Computed values

r2SCAN ΔSCF run on zinc-blende GaP, Au replacing Ga, charge -2, atom: P with 3 Ga at 2.31 Å and 1 Au at 2.39 Å, 2.4 Å from the defect (remark: such values missed their lab check, which had only other elements; one k-point can split like atoms by about 0.3 eV) finished: change in phosphorus 2p binding energy from its perfect-crystal value = -0.96 eV, initial-state component of the phosphorus 2p XPS chemical shift, referenced to the defect-free host = -0.94 eV, final-state term of the P 2p CLS (referenced to the defect-free bulk) = -0.02 eV
r2SCAN+rVV10 run on CaTiO3-based perovskite alloy with 1 Zn on the Ti sublattice and 2 La on the Ca sublattice per 8 formula units, lowest-energy configuration found, zero stress, space group P1, pseudocubic axes with a ≤ b ≤ c (remark: this method missed its lab check; the perovskite cell's tilts and polarity may come from its cation order; the cell is polar, so this may be a frozen ferroelectric's response) finished: ω_soft (E ∥ a) = 82 cm^-1, ω_soft (E ∥ b) = 106 cm^-1, ω_soft (E ∥ c) = 87 cm^-1, proportion of the ionic dielectric response along a arising from the soft phonon = 0.38, relative contribution of the soft mode to the lattice dielectric constant along b = 0.12, fraction of the c-axis ionic permittivity due to the soft mode = 0.13
RPBE run on diffusion of the interstitial F along the (011) twin boundary in C54 TiSi2, conventional cell with a the shortest and c the longest edge (remark: not checked against measurements; some host atoms leave their sites in the lowest form) finished: defect segregation energy with respect to bulk TiSi2 (negative = bound) = -1.10 eV
PBE0-D3(BJ)/SMD//B3LYP-D4 run on acid attack by aqueous H3O⁺ on the silicon nitride model cluster Si(NH2)2(OH)-NHSiH3 with hydrolysis of its Si–N bond, associative attack at 1 molar etchant, with 6 more water molecules included explicitly (remark: this method missed its lab check; probably overstates the barrier, as another protonated group would leave first; ωB97M-V's Si-N barriers are far below those from measured etch rates) finished: Gibbs energy of activation at 25 °C taken as the largest increase from the reactants or any preceding minimum = 59.2 kJ/mol, log10 k (Eyring, per bond, k in s⁻¹, 25 °C, 1 M etchant) = 2.4
TASK on r2SCAN geometries run on F-43m GaSb containing 5.5×10²⁰ cm⁻³ of Se_Sb defects (3.12% of Sb sites), neutral dopants in a periodic supercell, lattice constants fixed at the undoped r2SCAN+rVV10 values, without SOC (remark: the same calculation in HSE06 missed its lab check) finished: Burstein–Moss shift ΔEBM (undoped host, rigid bands, same electron concentration) = 0.606 eV, electron effective mass from the plasma frequency (undoped host, rigid bands, same n) = 0.176 m0, bare plasma energy for the same number of electrons in the rigid bands of the undoped host = 2.08 eV
r2SCAN on HSE06 geometries run on monoclinic HfO2 (P21/c, No. 14), Nb replacing Hf complexed with Sc replacing Hf, charge +1, spin 1/2, about C1 symmetry, nucleus: O with 3 Hf at 2.05 to 2.20 Å, 2.61 Å from the atom with the most spin (remark: in a test radical the isotropic part was over 25% off the all-electron value) finished: isotropic ¹⁷O HFCC = -20.3 MHz, anisotropic part b of the ¹⁷O hyperfine interaction (A∥ = a_iso + 2b) = -16.9 MHz
r2SCAN+rVV10//rev-vdW-DF2 run on dissociation of adsorbed HCHO into CH2* and O* on Ru(0001) bearing 1.3 hexafluoroacetylacetonate per nm², 1.59 nm² cell, hfac: hexafluoroacetylacetonate (remark: not checked against measurements) finished: ΔE_rxn (species adsorbed separately) = -1.39 eV
DD-PBE0 on HSE06 geometries run on wurtzite ZnO (P63mc), Ag on Zn's site next to a vacancy of Zn, charge -2, spin 1/2, about Cs symmetry, nucleus: O with 2 Zn at 1.89 Å and 1 Ag at 1.97 Å, 1.97 Å from the atom with the most spin (remark: the sign means little, as η is near 1) finished: ¹⁷O quadrupolar coupling constant CQ = 6.04 MHz
binary-encounter-Bethe (BEB) theory on G0W0 levels//ωB97X-D3(BJ) run on gaseous pyridine (remark: not checked against measurements) finished: total electron-impact ionization cross section at 10 eV = 0.0440 Å², total electron-impact ionization cross section at 12 eV = 0.718 Å², total electron-impact ionization cross section at 15 eV = 2.00 Å², total electron-impact ionization cross section at 20 eV = 4.73 Å², total electron-impact ionization cross section at 30 eV = 8.92 Å², total electron-impact ionization cross section at 50 eV = 12.5 Å²
r2SCAN+rVV10//rev-vdW-DF2 run on reaction SiH3N(CH3)2* → N(CH3)2* + SiH3* on Si-terminated MnP-type RhSi(011) (axes b < a < c) precovered with 3.8 CH2CHCH2 per nm², 1.58 nm² of surface per periodic cell (remark: the same calculation in rev-vdW-DF2 missed its lab check on clean surfaces' barriers; the layer rearranges into a higher form than its reference, and a lower one may exist; an adsorbed state may be short-lived; it may split as it lands; the layer has a lower arrangement that the search missed; only an estimate, as no saddle converged) finished: reaction barrier measured from the adsorbed reactant = 0.13 eV
LC-ωPBE-D3(BJ)/SMD//B3LYP-D4 run on cleavage of the Si-N bond in Si(NHSiH3)(OH)2-NHSiH3 (Si3N4 cluster model) by aqueous HF in the presence of H3PO4, associative alternative to the most favorable pathway found, 1 M etchant as a preformed complex, 3 added explicit waters (remark: this method missed its lab check; ωB97M-V's Si-N barriers are far below those from measured etch rates) finished: Gibbs energy of activation at 25 °C taken as the largest increase from the reactants or any preceding minimum = 42.2 kJ/mol
optB88-vdW//rev-vdW-DF2 run on the reaction CH3CH2I* → CH3CHI* + H* on Mo(110) precovered with 4.5 N(CH3)2 per nm², 1.12 nm² cell (remark: the same calculation in rev-vdW-DF2 missed its lab check on clean surfaces' barriers; the layer rearranges into a higher form than its reference, and a lower one may exist; a reactant or product has no intact minimum; further bonds break past the saddle) finished: transition-state energy relative to the gas-phase reactant = 1.31 eV